r2SCAN meta-GGA predicts that Ta4Ga2N (Pbam) has a K_0 of 212 GPa. DFT (PBEsol) gives Ti8C3N2 (C2/m) a K_0 of 184 GPa. r2SCAN+rVV10 gives CsBi4Se7 (C2/m) a K_0 of 23 GPa. r2SCAN meta-GGA predicts that Ru5Pt (Cmmm) has a K_0 of 324 GPa. r2SCAN meta-GGA predicts that Co4Al5Si (C2/m) has a K_0 of 162 GPa. r2SCAN meta-GGA gives ScTi2N (Cmmm) a K_0 of 126 GPa. r2SCAN+U+rVV10 gives ZnMnTeO6 (P312) a K_0 of 158 GPa. r2SCAN meta-GGA predicts that Rh2MnSb (I4/mmm) has a K_0 of 183 GPa. r2SCAN meta-GGA gives Y4ScN4 (I4/m) a K_0 of 136 GPa. r2SCAN+rVV10 gives Al2Ge2O7 (C2/c) a K_0 of 121 GPa. r2SCAN meta-GGA gives Sc3TeS (Pnma) a K_0 of 73 GPa. r2SCAN meta-GGA gives Nb5Se4 (I4/m) a K_0 of 122 GPa. r2SCAN meta-GGA gives Sc6Pd7Al16 (Fm-3m) a K_0 of 123 GPa. r2SCAN+rVV10 gives ZrCoGa (P-62m) a K_0 of 149 GPa. r2SCAN meta-GGA gives Li24CrNb7O28 (P1) a K_0 of 104 GPa. r2SCAN+rVV10 predicts that LiCN5H2 (P21/c) has a K_0 of 30 GPa. DFT (PBEsol) predicts that CuCoO2 (P63/mmc) has a K_0 of 206 GPa. r2SCAN meta-GGA predicts that CsOsO3N (Pnma) has a K_0 of 17 GPa. DFT (PBEsol) gives Ni7Cu3 (R-3m) a K_0 of 211 GPa. r2SCAN meta-GGA gives Ta2MnFe3 (P63/mmc) a K_0 of 183 GPa. r2SCAN+rVV10 predicts that cubic Rb2S has a K_0 of 19 GPa. r2SCAN+rVV10 predicts that PbSn2Te3 (P-3m1) has a K_0 of 46 GPa. DFT (PBEsol) predicts that Rb3Pt4Tl4 (I-43m) has a K_0 of 59 GPa. r2SCAN+D4 gives dehydroxylated pyrophyllite (Al2Si4O11) a K_0 of 56 GPa.